{"compound": "α-cristobalite SiO2(101) with 4.9 single silanols per nm²", "system": "band of the symmetric N-C stretch of CH3 bonded to N (3 modes per cell) at the reacting site after the step O-SiMe3* + Sn(NMe2)4 → O-Sn(NMe2)3* + SiMe3(NMe2) (earlier: SiMe3(NMe2) binds at O-H and loses NMe2 as HNMe2), 1.6 nm² cell", "method": "r²SCAN+rVV10", "remark": "the product may have lower forms", "mean length of the stretching bonds [Å]": 1.462, "Cartesian force constant between the bond's two atoms (along the bond) [eV/Å²]": 19.7, "share of the named motion in the band [%]": 63}